Q: What does HSE06+D3 give for beta-K<sub>2</sub>SO<sub>4</sub>?
A: The frequency of the highest optical mode at Γ with LO–TO splitting is 1230 cm^-1.

Task: estimate the B3LYP result for hcp Zn (remark: the same as without the splitting, since it has no polar mode).
Answer: frequency of the highest optical mode at Γ with LO–TO splitting 88.0 cm^-1